Computed values

When Ac$_{2}$NOCl [P3m1] is calculated with r2SCAN, the volume is 23.4 Å3/atom.

When SbRh$_{3}$ [Pm$\bar{3}$m] is calculated with AM05, the volume is 15.0 Å3/atom.

We ran N12 on LuAuO2 [R-3m] and found that its volume is 15.5 Å3/atom.

We ran r2SCAN on Cu$_{2}$BeGeTe$_{4}$ [I$\bar{4}$] and found that its volume is 25.6 Å3/atom.

We ran LDA on Al$_{2}$CoRh [Fm$\bar{3}$m] and found that its volume is 12.0 Å3/atom.

When GaInAuTi [Pmmm] is calculated with r2SCAN+SOC, the volume is 17.5 Å3/atom.

When SnPb$_{3}$Se$_{4}$ [R$\bar{3}$m] (biaxially strained by -1% in the (0001) plane) is calculated with LDA, the volume is 26.4 Å3/atom.

When ordered Mg$_{0.5}$Hg$_{0.5}$Te [Pmn2$_{1}$] is calculated with LDA, the volume is 30.0 Å3/atom.

When ordered In$_{0.5}$Ga$_{0.5}$Sb [P3m1] is calculated with LDA, the volume is 30.5 Å3/atom.

We ran PBEsol on Ti3Nb [Amm2] and found that its volume is 16.8 Å3/atom.

We ran PET-OMat-S (machine-learned potential) on Sr$_{3}$Na$_{3}$AsSb$_{2}$ [P$\bar{6}$2m] (at 4.5 GPa) and found that its volume is 27.5 Å3/atom.

When rock-salt magnesium selenide [Fm$\bar{3}$m] is calculated with PET-OMAD-S (machine-learned potential), the volume is 20.2 Å3/atom.